{"compound": "Al diffusion along the Σ17 (530)[001] symmetric tilt grain boundary in bcc Mo", "method": "RPBE", "remark": "the same calculation in r2SCAN missed its lab check", "segregation energy from the Mo lattice interior, most stable bulk site as reference (negative = stable segregation) [eV]": -0.13}